Simulation summary

According to r2SCAN meta-GGA, ZnBe3P2N6 (P1) has a bulk modulus of 220 GPa.
At the r2SCAN+rVV10 level, In3BiTe (P21/m) shows a net magnetic moment of 0.00 μB/atom.